When ScTa2(P2O7)3 in P21/c is calculated with r2SCAN, the net moment is 0.0 μB per atom.

When NiAgS2 in R-3m is calculated with r2SCAN, the net moment is 0.0 μB per atom.